Task: estimate the LAK with a full core hole on r²SCAN geometries result for an O atom (neighbours Ga at 1.84 Å (which has 4 O), Ga at 1.95 Å (5 O), In at 2.13 Å (5 O)) in amorphous InGaZnO4 (cooled at 270 K/ps) (defect-free, quenched sample 3, 1 eV broadening, energy scale calibrated to ZnO's measured peak) (remark: such values missed their lab check; a learned potential made the glass).
Answer: O K-edge absorption threshold (taken at a cross-section of 0.25 Mb) 532.04 eV, centre of gravity of the oxygen K-edge X-ray absorption spectrum over 528–548 eV 538.68 eV, E_peak (O K-edge XAS, peak 1 of 4) 533.7 eV, energy of the 2nd of 4 peaks in the O K-edge XANES 537.8 eV, hν at O K-edge XAS peak 3 of 4 539.7 eV and oxygen K-edge absorption peak energy (4th of 4 peaks) 545.2 eV